DFT results

GW (G0W0 from PBE) predicts that tetragonal ScInN$_2$ (scandium indium nitride) [P4/mmm, No. 123] has a theoretical smallest direct gap of 1.166 eV.
LDA gives anti-K2NiF4-type Ca$_4$P$_2$O (+0.75% biaxial strain in the (110) plane) a mean electron mass of 0.26 m_e.
MACE-MPA-0 (machine-learned potential) gives tetragonal Pb$_2$SbTaO$_6$ [P4/mmm, No. 123] (remark: without LO-TO splitting) a top optical phonon of 672 cm-1.
LDA predicts that cubic intermetallic Ag$_2$Y [Fd-3m, No. 227] has a density of states within about 0.2 eV of the Fermi level of 0.870 states/eV per atom.